With HISS+SOC, we obtain for a (100)-oriented surface of HfPtRuSi2 [I-4m2, #119] (thickness t = 5.9 Å) (remark: doubtful: it includes the strain energy of another functional's geometry) a surface energy of 2.46 J/m². Calculations on Na on the Ti site (7-fold site) in Se4Ti5 [I4/m, #87] (6.67% Na-doped) with PBEsol yield a density of states within about 0.4 eV of the Fermi level of 0.772 states/eV per atom. With optB88-vdW, we obtain for Co2AlSi2 [P-3m1] a density of states within about 0.4 eV of the Fermi level of 0.333 states/eV per atom. Calculations on Sn on the Ni site in CrB-type BNi (1-in-12 replacement) with r2SCAN yield a lattice constant a of 3.066 Å, a lattice constant b of 7.387 Å, a lattice constant c of 2.987 Å, a mean distance from the doped site to its 7 nearest neighbours of 2.355 Å and a change in volume per atom of 7.071 %. With PBEsol, we obtain for Ge2Te2TiZr [P4mm, #99] a lattice constant a of 3.794 Å, a lattice constant c of 8.309 Å, a density of 7.489 g/cm³, a mean distance to the nearest neighbour of 2.793 Å and a mean distance from Ge to its 8 nearest neighbours of 2.742 Å. Calculations on Si on the P site in AcOPZn [P4/nmm, #129] (1-in-8 replacement) with r2SCAN yield a lattice constant a of 4.111 Å, a lattice constant c of 9.263 Å, a mean distance from the doped site to its 4 nearest neighbours of 2.501 Å and a change in volume per atom of 0.614 %. Calculations on Li3MoO3F3 [R3] with PBEsol yield an elastic constant C44 of 28.87 GPa, a Poisson's ratio (Hill average) of 0.268, a longitudinal speed of sound in a polycrystal of 5.509 km/s, a transverse speed of sound in a polycrystal of 3.103 km/s and an elastic Debye temperature of 474.2 K. Calculations on a neutral Ir-on-Ni antisite defect in Al4Ir2NiRh [P4mm, #99] (32 atoms per supercell) with r2SCAN yield a density of states within about 0.4 eV of the Fermi level of 0.289 states/eV per atom. With PBEsol, we obtain for Ir on the In site in chalcopyrite AgInSe2 [I-42d, #122] (1-in-10 replacement) a substitution energy of 2.98 eV. Calculations on a neutral S-on-Se antisite defect in SSe3Y4 [Pm-3m, #221] (relative to the pure elements, supercell of 32 atoms) with SCAN (remark: doubtful: it includes the strain energy of another functional's geometry) yield a formation energy of -0.66 eV. Calculations on Si on the Ga site in GaLa4Sn3 [Pmm2, #25] (1-in-4 replacement) with PBEsol yield a substitution energy of -0.17 eV. With HSE06, we obtain for As on the Sn site in Sn2Sr [P-3m1, #164] (1-in-18 replacement) (remark: doubtful: it includes the strain energy of another functional's geometry) a substitution energy of 0.26 eV. With SevenNet-0 (machine-learned potential), we obtain for Al2O9SnSr3 [P-3m1, #164] an elastic constant C44 of 61.46 GPa and a Poisson's ratio (Hill average) of 0.324. Calculations on rock-salt AlP [Fm-3m] with LAK (remark: doubtful) yield a density of states within about 0.4 eV of the Fermi level of 0.231 states/eV per atom. With HSE06, we obtain for a (11-20)-oriented surface of HfN2Zr [P6_3/mmc, #194] (thickness t = 4.8 Å) a work function of 3.28 eV. With HISS+SOC, we obtain for the (001) surface of SrSnF6 [Fm-3m] (4.4 Å film) a calculated smallest direct gap of 8.831 eV.